Formula  Space group  System  Method  Remark  Result
C8H6Br2HgN4  P21/c  holes  HSE06 + SOC  -  thermoelectric power at room temperature and a carrier density of 1e+18 cm⁻³ 567 μV/K; thermoelectric power at room temperature and a carrier density of 1e+19 cm⁻³ 370 μV/K; thermoelectric power at room temperature and a carrier density of 1e+20 cm⁻³ 185 μV/K; thermoelectric power at room temperature and a carrier density of 1e+21 cm⁻³ 59 μV/K
zinc chromium vanadium oxide ZnCrVO4  Imma  -  r2SCAN+U  In frozen waves, with the same functional and other k-points, the mode nearest to the one at 1098i cm⁻¹ lies at 881i, so that frequency is doubtful  percentage change in lattice constant a for a volume change of 1% 0.31; relative change in lattice constant b (%) for a volume expansion of 1% 0.34; Δc/c (%) per 1% ΔV/V 0.35
orthorhombic magnesium silicon nitride  Pna2_1  -  r²SCAN  -  average linear thermal expansion coefficient at 1000 K 6.6 10⁻⁶/K; average linear thermal expansion coefficient at 1300 K 6.7 10⁻⁶/K
AsMgPSn  Cc  mobile holes (h⁺)  HSE06 + SOC  -  thermoelectric power at 600 K and a carrier density of 1e+18 cm⁻³ 595 μV/K; thermoelectric power at 600 K and a carrier density of 1e+19 cm⁻³ 400 μV/K; thermoelectric power at 600 K and a carrier density of 1e+20 cm⁻³ 226 μV/K; thermoelectric power at 600 K and a carrier density of 1e+21 cm⁻³ 100 μV/K
S2Sr3Te  P-3m1  electron transport  r2SCAN + SOC  -  peak thermoelectric power factor per relaxation time at room temperature 10 ×10¹⁰ W/(m K² s); peak thermoelectric power factor per relaxation time at 600 K 29 ×10¹⁰ W/(m K² s); peak thermoelectric power factor per relaxation time at 900 K 50 ×10¹⁰ W/(m K² s)
RbScO2  R-3m  electrons  HSE06 + SOC  -  thermoelectric power at 600 K and a carrier density of 1e+18 cm⁻³ -623 μV/K; thermoelectric power at 600 K and a carrier density of 1e+19 cm⁻³ -426 μV/K; thermoelectric power at 600 K and a carrier density of 1e+20 cm⁻³ -233 μV/K; thermoelectric power at 600 K and a carrier density of 1e+21 cm⁻³ -80 μV/K
Sr2Ga2S5  Pbca  at 300 K  r²SCAN  -  frequency below which phonons contribute 50% of κL in 100 nm grains 37 cm⁻¹; frequency below which phonons contribute 90% of κL in 100 nm grains 97 cm⁻¹
Ba5Cd2O2Sb4  C2/m  electron transport  r2SCAN + SOC  The undoped crystal's own electrons and holes change the coefficient by 10 μV/K or more up to 10¹⁸ per cm³ at 300 K, up to 10¹⁹ at 600 K and up to 10²⁰ at 900 K, and the second set's often at heavier doping and lower temperature too. Those values hang on the gap, and on giving electrons and holes the same relaxation time. r2SCAN usually makes a gap too narrow. HSE06 gives these bands a gap of 0.37 eV  thermoelectric power at room temperature and a carrier density of 1e+18 cm⁻³ -197 μV/K; thermoelectric power at room temperature and a carrier density of 1e+19 cm⁻³ -256 μV/K; thermoelectric power at room temperature and a carrier density of 1e+20 cm⁻³ -93 μV/K
manganese vanadium oxide MnV3O8  Cm  evaluated at temperature T = 300 K  r2SCAN+U  -  κL along a in a single 100 nm grain 3.1 W/(m K); phonon thermal conductivity in the b direction inside one 100 nm grain 4.4 W/(m K); lattice thermal conductivity along the c axis within a single 100 nm grain 2.2 W/(m K)
calcium indium molybdenum oxide Ca2InMoO6  P2_1/c  -  r2SCAN+U and HSE06  -  vibrational frequency with the highest IR intensity 586 cm⁻¹; integrated intensity of the strongest infrared absorption band 1208 km/mol; total infrared intensity 11094 km/mol; max. polar LO freq. 760 cm⁻¹
barium indium oxide Ba3In2O6  I4/mmm  evaluated at temperature T = 300 K  r²SCAN  -  third- to second-order force ratio F3/F2 in percent at classical thermal displacements 18; 100 × τ_4ph⁻¹/τ_total⁻¹ for heat-carrying modes 18; tunnelling contribution as a percentage of thermal conductivity 15
monoclinic aluminum orthoniobate  -  -  r²SCAN  -  fixed-lattice el-ph contribution to dE_g/dT at room temperature -0.51 meV/K; zero-point vibrational correction to the bandgap without lattice expansion -654 meV; phonon-induced band gap shift at room temperature (fixed lattice, including zero-point motion) -727 meV